[r2SCAN-D4/SMD//B3LYP-D4] the aqueous cleavage of the In-N bond of [In(OH)3-NH2]⁻ (a cluster model of InN in an alkali) by acid hydrolysis with H3O⁺, 3 further explicit waters, etchant at 1 mol/L, hydrolysis (remark: this method missed its lab check; includes the metal's uptake of water; the metal may hold too few waters): ΔG of the reactant complex vs. separated reactants (25 °C) = -123.8 kJ mol⁻¹, free energy barrier to In–N bond breaking measured from the isolated reactants at 25 °C = -79.4 kJ mol⁻¹, Gibbs energy ΔG of the post-reactive complex relative to the reactants at infinite separation (25 °C) = -105.6 kJ mol⁻¹
[ωB97M-V/SMD//B3LYP-D4] Ge-Si bond oxidation in an aqueous medium with H2O2 as the oxidizing agent (SiGe represented by a Ge(GeH3)2(OH)-SiH3 cluster), stepwise oxidation mechanism, 3 additional explicit waters, etchant concentration 1 mol/L (remark: this method missed its lab check): ΔG of the reactant complex vs. separated reactants (25 °C) = 21.1 kJ mol⁻¹, G(TS1) − ΣG(isolated reactants) at 25 °C (Si–O bond formation and 2 H transfers) = 83.1 kJ mol⁻¹, Gibbs energy change on forming the intermediate (bond not yet broken) from the isolated reactants at 25 °C = 50.8 kJ mol⁻¹, Gibbs energy of the second transition state relative to the separated reactants (Ge-O forms, Ge-Si breaks, O-O breaks and 2 H transfers, 25 °C) = 95.6 kJ/mol, Gibbs energy ΔG of the post-reactive complex relative to the reactants at infinite separation (25 °C) = -428.7 kJ mol⁻¹
[ωB97M-V/C-PCM//B3LYP-D4] aqueous HF + H3O⁺ etch step on an oxidized Ti nitride surface (cluster Ti(OH)3-NHTi(OH)3, Ti-N bond broken), 3 extra explicit H2O, [preassociated etchant] = 1 M, via initial coordination of the entering group to the metal (remark: this method missed its lab check; includes the metal's uptake of water; the metal may hold too few waters; forms with a further bridge, which can be much lower, were left out): ΔG of the reactant complex vs. separated reactants (25 °C) = -74.7 kJ mol⁻¹, first transition-state free energy referenced to the reactants at infinite separation (titanium–fluorine bond formation, 25 °C) = -57.2 kJ mol⁻¹, Gibbs free energy change from the separated reactants to the bond-intact intermediate bearing a new non-water ligand on the metal center at 25 °C = -110.2 kJ mol⁻¹, Gibbs energy of the Ti–N cleavage transition state (TS2) at 25 °C measured from the reactants at infinite separation = -103.0 kJ mol⁻¹, Gibbs energy ΔG of the post-reactive complex relative to the reactants at infinite separation (25 °C) = -160.2 kJ mol⁻¹
[r2SCAN-D4/SMD//B3LYP-D4] aqueous cleavage of the Si-O bond of Si(CH3)3-OSi(OH)3 (a cluster model of a silylated oxide or low-k film) by HF with acetic acid, associative mechanism, 3 additional explicit waters, preformed etchant complex at 1 mol/L (remark: this method missed its lab check): ΔG of the reactant complex vs. separated reactants (25 °C) = 5.8 kJ mol⁻¹, G(TS1) − ΣG(isolated reactants) at 25 °C (Si–F bond formation and 2 H transfers) = 83.2 kJ mol⁻¹, Gibbs free energy change for forming the intermediate adduct from the separated reactants at 25 °C = 83.7 kJ mol⁻¹, relative Gibbs energy of TS2 at 25 °C (Si-O cleavage and 3 H transfers, separated reactants set to zero) = 84.2 kJ mol⁻¹, Gibbs energy ΔG of the post-reactive complex relative to the reactants at infinite separation (25 °C) = 7.8 kJ mol⁻¹
[LC-ωPBE-D3(BJ)/SMD//B3LYP-D4] aqueous cleavage of the Si-O bond of Si-OH at a corner of the cage Si4O6, whose other corners bear H (a cluster model of SiO2) by F⁻, with 3 extra explicit water molecules and 1 M etchant, via an associative route (remark: this method missed its lab check): ΔG of the reactant complex vs. separated reactants (25 °C) = 16.5 kJ mol⁻¹, first transition-state free energy referenced to the reactants at infinite separation (silicon–fluorine bond formation, 25 °C) = 40.9 kJ mol⁻¹, Gibbs energy change from the separated reactants to the first intermediate (adduct) at 25 °C = 5.8 kJ mol⁻¹, Gibbs energy at 25 °C of the second transition state, where the silicon–oxygen bond forms, referenced to infinitely separated reactants = 28.3 kJ mol⁻¹, G(INT2, adduct) − G(separated reactants) at 25 °C = 20.0 kJ mol⁻¹, free energy at 25 °C of the third activated complex (3 hydrogen transfers) with the separated reactants taken as zero = 49.4 kJ mol⁻¹
[DLPNO-CCSD(T)/CBS//B3LYP-D4 plus ωB97M-V/SMD solvation] aqueous cleavage of the B-O bond of [B(OH)3-OSiH3]⁻ (a cluster model of borosilicate glass) by water, 3 further explicit waters, in pure water, dissociative path (remark: this method missed its lab check): ΔG of the reactant complex vs. separated reactants (25 °C) = 6.5 kJ mol⁻¹, Gibbs energy of the first transition state relative to the separated reactants (B-O breaks, 25 °C) = 44.4 kJ/mol, free-energy change at 25 °C from the separated reactants to the intermediate with the bond broken and the site left vacant = 8.9 kJ mol⁻¹, Gibbs energy at 25 °C of the second transition state, where the boron–oxygen bond forms, referenced to infinitely separated reactants = 45.2 kJ mol⁻¹, Gibbs energy ΔG of the post-reactive complex relative to the reactants at infinite separation (25 °C) = 17.5 kJ mol⁻¹
[PBE0-D3(BJ)/SMD//B3LYP-D4] hydrolysis of the Ge-Ge bond in GeH2(GeH3)-GeH3 (a cluster model of germanium) in aqueous solution, direct mechanism in pure water, no adduct, 3 extra explicit H2O (remark: this method missed its lab check): ΔG of the reactant complex vs. separated reactants (25 °C) = 19.3 kJ mol⁻¹, Gibbs free energy of the intermediate (bond cleaved, new group on the central atom) relative to the separated reactants at 25 °C = 151.9 kJ mol⁻¹, Gibbs energy ΔG of the post-reactive complex relative to the reactants at infinite separation (25 °C) = 46.9 kJ mol⁻¹
[r2SCAN-D4/SMD//B3LYP-D4] aqueous reaction of H3PO4 with the Ga-silicate model cluster [Ga(OH)3-OSi(OH)3]⁻ to break the Ga-O bond, 3 additional explicit water molecules, 1 M etchant, pathway in which the metal first binds the incoming group (remark: this method missed its lab check; includes the metal's uptake of water; the metal may hold too few waters; forms with a further bridge, which can be much lower, were left out): ΔG of the reactant complex vs. separated reactants (25 °C) = -33.8 kJ mol⁻¹, first transition-state free energy referenced to the reactants at infinite separation (gallium–oxygen bond formation, 25 °C) = -8.7 kJ mol⁻¹, Gibbs energy change at 25 °C from the separated reactants to the first intermediate (bond uncleaved, metal bearing a new group other than water) = -50.2 kJ mol⁻¹, ΔG‡(TS2, H transfer) measured from the separated reactants at 25 °C = -24.4 kJ mol⁻¹, free energy of intermediate 2, with the bond unbroken and a new non-aqua ligand on the metal centre, relative to the isolated reactants at 25 °C = -24.9 kJ mol⁻¹, Gibbs energy ΔG of the post-reactive complex relative to the reactants at infinite separation (25 °C) = -38.9 kJ mol⁻¹
[PBE0-D3(BJ)/SMD//B3LYP-D4] the aqueous cleavage of the Si-O bond of Si(OSiH3)(OH)2-OH (a cluster model of SiO2) by HF, 3 further explicit waters, etchant at 1 mol/L, associative path (remark: this method missed its lab check): ΔG of the reactant complex vs. separated reactants (25 °C) = 12.0 kJ mol⁻¹, G(TS1) − ΣG(isolated reactants) at 25 °C (Si–F bond formation and 2 H transfers) = 56.0 kJ mol⁻¹, Gibbs energy change from the separated reactants to the first intermediate (adduct) at 25 °C = 41.7 kJ mol⁻¹, ΔG‡(TS2, H transfer) measured from the separated reactants at 25 °C = 49.1 kJ mol⁻¹, G(INT2, adduct) − G(separated reactants) at 25 °C = 21.4 kJ mol⁻¹, ΔG(separated reactants → adduct IM3) at 25 °C = 23.4 kJ mol⁻¹
[PBE0-D3(BJ)/SMD//B3LYP-D4] aqueous cleavage of the Ge-N bond of Ge(OH)3-NHGeH3 (a cluster model of germanium oxynitride) by HF, with 3 extra explicit water molecules and 1 M etchant, via an associative route (remark: this method missed its lab check): ΔG of the reactant complex vs. separated reactants (25 °C) = -1.3 kJ mol⁻¹, first transition-state free energy referenced to the reactants at infinite separation (germanium–fluorine bond formation, 25 °C) = 14.0 kJ mol⁻¹, Gibbs free energy change for forming the intermediate adduct from the separated reactants at 25 °C = -28.2 kJ mol⁻¹, Gibbs energy of the Ge–N cleavage transition state (TS2) at 25 °C measured from the reactants at infinite separation = 10.1 kJ mol⁻¹, Gibbs energy ΔG of the post-reactive complex relative to the reactants at infinite separation (25 °C) = -35.4 kJ mol⁻¹
[ωB97M-V/C-PCM//B3LYP-D4] cleavage of the Si–N bond of the silicon nitride cluster model Si(OH)3-N(SiH3)2 by H3PO4 in aqueous solution, with 3 extra explicit water molecules and 1 M etchant, via an associative route (remark: this method missed its lab check): ΔG of the reactant complex vs. separated reactants (25 °C) = 34.9 kJ mol⁻¹, first transition-state free energy referenced to the reactants at infinite separation (silicon–oxygen bond formation, 25 °C) = 70.2 kJ mol⁻¹, Gibbs free energy change for forming the intermediate adduct from the separated reactants at 25 °C = 26.4 kJ mol⁻¹, Gibbs energy of the Si–N cleavage transition state (TS2) at 25 °C measured from the reactants at infinite separation = 26.4 kJ mol⁻¹, Gibbs energy ΔG of the post-reactive complex relative to the reactants at infinite separation (25 °C) = 1.7 kJ mol⁻¹
[DLPNO-CCSD(T)/CBS//B3LYP-D4 plus ωB97M-V/SMD solvation] Si–Si bond breaking by HF attack on Si(OH)F2-SiH3 in water (cluster model for Si), with 3 extra explicit water molecules and 1 M etchant, via an associative route (remark: this method missed its lab check): ΔG of the reactant complex vs. separated reactants (25 °C) = 25.6 kJ mol⁻¹, G(TS1) − ΣG(isolated reactants) at 25 °C (Si–F bond formation and 2 H transfers) = 44.4 kJ mol⁻¹, Gibbs energy change from the separated reactants to the first intermediate (adduct) at 25 °C = 25.9 kJ mol⁻¹, ΔG‡ of TS2 (Si–Si scission, 25 °C) measured from the separated reactants = 106.3 kJ mol⁻¹, Gibbs energy of the 2nd intermediate with respect to the infinitely separated reactants at 25 °C (bond ruptured, new group attached to the centre) = 82.2 kJ mol⁻¹, free energy at 25 °C of the third activated complex (3 hydrogen transfers) with the separated reactants taken as zero = 83.3 kJ mol⁻¹
[LC-ωPBE-D3(BJ)/SMD//B3LYP-D4] aqueous hydrolysis of [B(OH)F2-F]⁻ at its B–F bond with the help of HF, microsolvated by 3 additional H2O, c(etchant) = 1 mol/L, dissociative path (remark: this method missed its lab check): ΔG of the reactant complex vs. separated reactants (25 °C) = 22.9 kJ mol⁻¹, Gibbs energy of the first transition state relative to the separated reactants (B-F breaks and H transfer, 25 °C) = 87.8 kJ/mol, free-energy change at 25 °C from the separated reactants to the intermediate with the bond broken and the site left vacant = 83.8 kJ mol⁻¹, Gibbs energy ΔG of the post-reactive complex relative to the reactants at infinite separation (25 °C) = 35.7 kJ mol⁻¹
[ωB97M-V/C-PCM//B3LYP-D4] aqueous cleavage of the B-O bond of [B(OH)F2-OSiH3]⁻ (a cluster model of borosilicate glass) by H3PO4, microsolvated by 3 additional H2O, c(etchant) = 1 mol/L, dissociative path (remark: this method missed its lab check): ΔG of the reactant complex vs. separated reactants (25 °C) = 1.6 kJ mol⁻¹, Gibbs energy of the first transition state relative to the separated reactants (B-O breaks and H transfer, 25 °C) = 49.7 kJ/mol, free-energy change at 25 °C from the separated reactants to the intermediate with the bond broken and the site left vacant = 44.9 kJ mol⁻¹, Gibbs energy ΔG of the post-reactive complex relative to the reactants at infinite separation (25 °C) = -0.7 kJ mol⁻¹
[LC-ωPBE-D3(BJ)/SMD//B3LYP-D4] Ge–Si bond oxidation by peracetic acid in water (Ge(SiH3)2F–SiH3 cluster model of SiGe), stepwise oxidation mechanism, 3 additional explicit waters, etchant concentration 1 mol/L (remark: this method missed its lab check): ΔG of the reactant complex vs. separated reactants (25 °C) = 20.0 kJ mol⁻¹, free energy of TS1 (Si–O formation with H transfer) relative to the isolated reactants at 25 °C = 76.8 kJ mol⁻¹, Gibbs energy change on forming the intermediate (bond not yet broken) from the isolated reactants at 25 °C = 81.6 kJ mol⁻¹, Gibbs energy of the second transition state relative to the separated reactants (Ge-O forms, Ge-Si breaks, O-O breaks and H transfer, 25 °C) = 103.6 kJ/mol, Gibbs energy ΔG of the post-reactive complex relative to the reactants at infinite separation (25 °C) = -423.2 kJ mol⁻¹
[LC-ωPBE-D3(BJ)/SMD//B3LYP-D4] aqueous cleavage of the Si-O bond of Si(OH)3-OAs(OH)2 (a cluster model of arsenic-doped oxide) by water, 3 additional explicit water molecules, pure water, associative mechanism (remark: this method missed its lab check): ΔG of the reactant complex vs. separated reactants (25 °C) = 5.7 kJ mol⁻¹, first transition-state free energy referenced to the reactants at infinite separation (silicon–oxygen bond formation, 25 °C) = 56.9 kJ mol⁻¹, Gibbs energy change from the separated reactants to the first intermediate (adduct) at 25 °C = 51.2 kJ mol⁻¹, G(INT2, adduct) − G(separated reactants) at 25 °C = 75.7 kJ mol⁻¹, G_rel of the 3rd TS (Si–O bond scission with H transfer, T = 25 °C, zero at isolated reactants) = 74.7 kJ mol⁻¹, Gibbs energy ΔG of the post-reactive complex relative to the reactants at infinite separation (25 °C) = 13.6 kJ mol⁻¹